| Formula | Symmetry | Theory | Volume [Å³/atom] |
|---|---|---|---|
| SrPa2O6 | P-3m1, No. 164 | r2SCAN meta-GGA | 14.0 |
| Cs2TaNbTe6 | Fm-3m, No. 225 | r2SCAN meta-GGA | 34.3 |
| Nb3W17 | R3m, No. 160 | r2SCAN meta-GGA | 16.1 |
| γ-Sn3N4 | - | r2SCAN meta-GGA | 13.2 |